First-principles data

SrCuIn₂Ge (#107); PBEsol; lowest optical phonon at the zone centre (negative if imaginary): 76.41 cm⁻¹; resistivity from phonons at 300 K (in the basal plane): 10.12 μΩ cm; resistivity from phonons at 300 K (along c): 34.13 μΩ cm; electron-phonon coupling constant λ: 0.274; electrons' mean free path at 300 K: 15.94 nm
HfSnO4 (C2/c), -0.75% biaxial strain in the (100) plane; PBEsol; static permittivity: 22.9
CdZn₂S₂Se (#21); PBEsol (remark: without LO-TO splitting); top optical phonon: 311 cm⁻¹
BeZn₄Se₂Te₃ (#8); r2SCAN; mean electron mass: 0.14 electron masses
Hf₄GaSi (#97); vdW-DF-cx (remark: doubtful: it includes the strain energy of another functional's geometry); energy of formation: -0.59 eV per atom
Sr3Ca3SnS8 (R-3m); PBEsol (remark: doubtful); mean electronic relative permittivity: 5.104; long-wavelength refractive index (mean over directions): 2.259
Cd₂OSe (#43); r2SCAN; calculated band gap: 0.29 eV
MgCd₃Zn₂Se₆ (#156); SCAN; mean electron mass: 0.12 electron masses
AgLaSn (I4/mmm); MS-PBEl (remark: doubtful: the average over energy may be far from the value at the Fermi level itself, and can even change the other way); density of states within about 0.2 eV of the Fermi level: 1.016 states/eV per atom
Hf₂SnAs₃ (#115); r2SCAN; volume: 20.1 Å³ per atom
CdPbSnSe3 (P3m1); r2SCAN; volume: 26.6 Å³ per atom
In₂Ga₂PAs₃ (#156), at 4 GPa; HSE06; calculated smallest direct gap: 0.744 eV
Al₃P₂N (#119); PBEsol; elastic constant C13: 85.77 GPa; elastic constant C33: 128.4 GPa; elastic constant C44: 65.41 GPa; Poisson's ratio (Hill average): 0.287; Vickers hardness (empirical estimate): 8.145 GPa; longitudinal speed of sound in a polycrystal: 8.271 km/s
ordered Mg₀.₅Zn₀.₅O (#187), +1.6% [1-100] uniaxial strain; PET-MAD-S 1.6 (machine-learned potential); mean lattice thermal conductivity at 300 K: 28.22 W/(m K); lattice thermal conductivity across the c axis at 300 K: 24.25 W/(m K); lattice thermal conductivity along the c axis at 300 K: 36.18 W/(m K); mean lattice thermal conductivity at 300 K with a single isotope of each element: 29.44 W/(m K)
Ca₂Cd₂AsS₂Cl (#44); r2SCAN+D3(BJ)-ATM (remark: doubtful: it includes the strain energy of another functional's geometry); energy of formation: -1.47 eV per atom
TiRuAl₂ (#123); PET-OMAD-S (machine-learned potential); elastic constant C44: 96.42 GPa; Poisson's ratio (Hill average): 0.268; longitudinal speed of sound in a polycrystal: 6.321 km/s; transverse speed of sound in a polycrystal: 3.559 km/s; elastic Debye temperature: 481.4 K